Simulation summary

[PET-OMat-S (machine-learned potential)] cubic CrO3Pb, lattice fixed to that of PbTiO3: compression modulus = 111 GPa [experiment: CrO3Pb (cubic perovskite, low-pressure phase, Pm-3m): bulk modulus = 59 GPa (298 K, equation-of-state fit with pressure derivative fixed at 4, high-pressure XRD)]
[MACE-MPA-0 (machine-learned potential)] NbO6Pb2Ru in No. 123, -1% biaxial strain parallel to (001): E(ε) − E(0) = 2.230 meV per atom, mean in-plane stress (negative in compression) = -2.694 GPa